Simulation summary

Crystal  Space group  Theory  Result
monoclinic SrGe2I6  C2/m, monoclinic  r2SCAN+rVV10  avg. distance from I to its 3 NNs 3.099 Å
monoclinic Mg4Se2I3Br  Cm, monoclinic  r2SCAN+D3(BJ)  avg. distance from I to its 3 NNs 2.873 Å; avg. distance from Br to its 3 NNs 2.692 Å